DFT results

Compound & Space group & Case & Theory & Result \\
\hline
monoclinic CH$_{7}$N$_{7}$O$_{4}$ & Pc & under biaxial strain of -1% in the (001) plane & rVV10 & calculated electronic band gap 1.98 eV \\
HfGe7N8O4 & Imm2 & - & MACE-MPA-0 (machine-learned potential) & Voigt–Reuss–Hill shear modulus 40.92 GPa; E$_{Hill}$ 112.8 GPa; ν$_{H}$ 0.378; longitudinal sound speed in the polycrystalline material 6.334 km/s; transverse acoustic velocity v$_{T}$ in polycrystalline form 2.809 km/s; Debye temperature from elastic wave velocities 393.3 K \\